Simulation summary

Task: estimate the r2SCAN+rVV10 result for K₃SbSe₃(310) surface in P2₁3.
Answer: surface energy 0.35 J/m²

Task: estimate the r2SCAN+rVV10 result for Y₃Sr₂Te₆(131) surface in C2/m.
Answer: surface energy 0.47 J/m²

Task: estimate the DFT-r2SCAN result for CrNbSi(202̄1) surface in P6̄2m.
Answer: surface energy 2.29 J/m²

Q: What does DFT-r2SCAN give for wurtzite-stannite CdCu₂SiSe₄(110) surface?
A: The surface energy is 0.25 J/m².

Q: What does r2SCAN+rVV10 give for CdLi₂I₄(121) surface in Pnma?
A: The surface energy is 0.22 J/m².

Q: What does DFT-r2SCAN give for In₂SiO₅(010) surface in Pnnm?
A: The surface energy is 1.05 J/m².

Q: What does DFT-r2SCAN give for Ba₂AsCl(102) surface in I4₁/amd?
A: The surface energy is 0.45 J/m².

Task: estimate the DFT-r2SCAN result for the (103) surface of BeCdSi2As4 in I-4 (remark: may be polar).
Answer: surface energy 0.81 J/m²